First-principles data

According to r²SCAN, Ba$_{12}$SrO$_{6}$(O$_{2}$)$_{7}$ [R$\bar{3}$, no. 148] has a formation energy per atom of -2.29 eV atom⁻¹.